Calculated properties

Compound  Space group  Case  Functional  Ionization energy [eV]
monoclinic HfO2  P21/c  (010) surface, 10.3 Å film  DFT (PBE)  3.64